First-principles data

We ran SevenNet-0 (machine-learned potential) on a neutral Pb vacancy in PbZnS2 (P63mc) (32-atom cell, from the pure elements) (remark: doubtful: it includes the strain energy of another functional's geometry) and found that its E$_f$ is 1.71 eV.

We ran PBE+D3(BJ) on a neutral S monovacancy (site 2 of 3) in WMoS$_3$Se (P3m1) (24-atom cell, μ$_i$ = μ$_i$(pure element)) and found that its E$_f$ is 3.41 eV.

When a neutral Nb-on-Na antisite defect in NaLiNb$_2$O$_6$ (R3) (40-atom cell, μ$_i$ = μ$_i$(pure element)) is calculated with DFT (PBEsol), the E$_f$ is 1.88 eV.

When a neutral Al monovacancy in ordered Al$_{0.75}$In$_{0.25}$N (Pm$\bar{3}$m) (32-atom cell, μ$_i$ = μ$_i$(pure element)) is calculated with PBE+D3(BJ) (remark: doubtful: it includes the strain energy of another functional's geometry), the E$_f$ is 5.58 eV.